{"formula": "Bi5AgSe8", "sg": "F-43m", "xc": "G0W0@r2SCAN (with r2SCAN's spin-orbit coupling added)", "calculated least direct gap by G0W0 with spin-orbit coupling [eV]": 1.27, "calculated excess of the least direct gap over the band gap by G0W0 with spin-orbit coupling [eV]": 0.09}
{"formula": "ScZn2SbO6", "sg": "R3", "xc": "G0W0@r2SCAN (with r2SCAN's spin-orbit coupling added)", "calculated least direct gap by G0W0 with spin-orbit coupling [eV]": 4.97, "calculated excess of the least direct gap over the band gap by G0W0 with spin-orbit coupling [eV]": 0.02}